DFT results

Calculations on the reaction Rh(EtCp)(cod)* → Rh(cyclo[CCH2CH2CHCHCH2CH2CH])(EtCp)* + H* on Rh(100) (cod: 1,5-cyclooctadiene) with RPBE//rev-vdW-DF2 (remark: the path may rise further; only an estimate, as no saddle converged; further bonds break past the saddle) yield an energy of the transition state relative to the gas-phase reactant of 0.19 eV.
Calculations on CH$_{3}$CH$_{2}$OH* → CH$_{2}$CH$_{2}$OH* + H* on Ru(0001) with 1.9 chd per nm² (1.59 nm² cell, chd: 1,3-cyclohexadiene) with optB88-vdW//rev-vdW-DF2 (remark: the same calculation in rev-vdW-DF2 missed its lab check on clean surfaces' barriers; any barrier to entering the layer is left out) yield an energy of the transition state relative to the gas-phase reactant of 0.06 eV.